DFT results

Rb2Sb2OSe3 (P1, no. 1) was studied in GGA-PBEsol, where its bulk modulus equals 12 GPa.
InGeP (R3m, no. 160) was studied in HSE06, where its bulk modulus equals 40 GPa.
Fr4AgBr3 (Cmmm, no. 65) was studied in GGA-PBEsol, where its bulk modulus equals 11 GPa.
Within GGA-PBEsol, YMo4Cu3O12 (Im-3, no. 204) is found to have a bulk modulus of 230 GPa.